DFT results

NaLiNb$_{2}$O$_{6}$ [R3], N-on-O substitution (3-fold site), doped with 8.33% nitrogen | PBEsol | cell length a: 5.363 Å | c-axis lattice parameter: 13.85 Å | average of the 3 shortest interatomic distances from the doping site: 2.174 Å | change in cell volume per atom: 1.824 %
SrAuAs [Cmcm], Te-on-As substitution, at a (10-10) biaxial strain of +3% (ordered structure's axes), site fraction 1/8 | PBE | cell length a: 4.660 Å | unit cell dimension b: 7.776 Å | c-axis lattice parameter: 8.864 Å | average of the 3 shortest interatomic distances from the doping site: 2.870 Å | change in cell volume per atom: 0.908 %
Ni$_{3}$RuPt$_{2}$ [C2/m], Cu-on-Ni substitution (site 1 of 2), doped with 5.56% copper | PBEsol | cell length a: 4.600 Å | unit cell dimension b: 7.964 Å | c-axis lattice parameter: 4.422 Å | average of the 12 shortest interatomic distances from the doping site: 2.628 Å | change in cell volume per atom: 0.136 %
alpha-SnO [P4/nmm] | PBE+D3(BJ) | cell length a: 3.844 Å | c-axis lattice parameter: 4.742 Å | D$_{calc}$: 6.384 g/cm^3 | avg. NN distance r$_{NN}$: 2.245 Å | mean spacing of neighbouring layers: 4.742 Å; vs expt.: a = 3.803, c = 4.838 Å (black, litharge type), density 6.45 g/cm³ (tetragonal, 298 K)